First-principles data

Within PBEsol on r2SCAN+rVV10 geometries, (001)-oriented polar orthorhombic Hf0.5Zr0.5O2 (space group Pca2_1) between short-circuited (110)-oriented molybdenum electrodes (8 cation planes thick, ordered alloy, bcc Mo strained to fit the film, abrupt single-domain model, polarization counted from cubic fluorite, with Nb in place of all the outermost cations and 1/2 O added for each outermost cation at its top interface) (remark: not checked against measurements) is found to have a difference in electron barrier height averaged over both contacts (upward minus downward polarisation) of -0.10 eV and an excess energy of the P↑ state over the P↓ state of -0.64 J/m2.